Calculated properties

Task: estimate the LAK on r2SCAN geometries result for 4H-SiC (P63mc) with a substitutional Pb concentration of 3.0×10²¹/cm³ (6.25% of C lattice sites) (periodic array of neutral dopants, site beside 4 Si (hexagonal), at the undoped r2SCAN lattice, site symmetry 3m, no spin-orbit coupling) (remark: not checked against measurements; the structure may be peculiar to so small a cell; another form is close in energy, and other methods may prefer it; the doped cell is a semimetal).
Answer: computed mean energy of the second-lowest Pb p level in the gap (above the valence band edge) 2.84 eV, computed bottom of the second-lowest Pb p level in the gap (above the valence band edge) 2.63 eV, computed top of the second-lowest Pb p level in the gap (above the valence band edge) 3.06 eV, filling of the second-lowest Pb p level in the gap 14 % and share on Pb of the second-lowest Pb p level in the gap 37 %